DFT results

At the PBEsol level, Rb2LiRhF6 [Fm-3m] shows a median energy of the optical transitions of 11.84 eV. According to r²SCAN, AlNiPtRu [F-43m, #216] has a mean Fermi velocity of 1.643 10⁵ m/s, an elastic constant C11 of 177.0 GPa, an elastic constant C12 of 250.9 GPa and an elastic constant C44 of 80.60 GPa. At the r²SCAN level, LiPtSr2 [R3m, #160] (same cell size and shape as Sr2PtZn) shows a mean distance to the nearest neighbour of 2.889 Å and a mean distance from the Li site to its 3 nearest neighbours of 2.549 Å. According to HSE06+D3(BJ), C24H16S2 [P2_1, #4] has a computed band gap of 2.4 eV. According to HSE06, SnCs2O2 [P-1, #2] has a computed band gap of 2.3 eV. According to SCAN, Re3Cr2 [P4/mmm] has a density of states within about 0.2 eV of the Fermi level of 0.951 states/eV per atom. According to PET-OMAD-S (machine-learned potential), Ta2B [I4/mcm, #140] (+4.5% biaxial strain parallel to (001), zero out-of-plane strain) has an energy relative to the unstrained cell of 84.68 meV/atom and a mean in-plane stress, positive in tension of 20.80 GPa. According to HSE06, Pt3PdSi4 [Cm, #8] (remark: doubtful: it includes the strain energy of another functional's geometry) has an energy of formation of -0.8 eV/atom. According to PBEsol, KTl2TaSe4 [I-42m] (on the lattice of RbTl2TaSe4) has a hole mass (harmonic mean over directions) of 0.533 m_e, a shear modulus (Hill average) of 4.54 GPa, a Young's modulus (Hill average) of 12.53 GPa, an elastic constant C11 of 51.20 GPa and an elastic constant C12 of 7.62 GPa. According to r²SCAN, AuPd3Fe [Cmcm, #63] has a density of 12.65 g/cm³, a mean distance to the nearest neighbour of 2.723 Å, a lattice constant a of 3.988 Å, a lattice constant b of 19.02 Å, a lattice constant c of 3.957 Å and a mean distance from the Au site to its 12 nearest neighbours of 2.762 Å. At the PBEsol level, Al3Np [Pm-3m, #221] (+1.5% [110] uniaxial strain) (remark: not the ground state) shows a density of 7.006 g/cm³, a mean distance to the nearest neighbour of 2.978 Å, a shortest distance from Al to its first shell of neighbours of 2.978 Å, a longest distance from Al to its first shell of neighbours of 3.023 Å and a mean transverse strain of -0.327 %. In the lab, unstrained Al3Np (Pm-3m) shows a density of 6.817 g/cm³ (X-ray density). According to r²SCAN, Al9Cu4Ir2 [P-3m1, #164] has a density of 6.491 g/cm³, a mean distance to the nearest neighbour of 2.462 Å, a lattice constant a of 4.155 Å, a lattice constant c of 15.08 Å and a mean distance from the Ir site to its 11 nearest neighbours of 2.618 Å.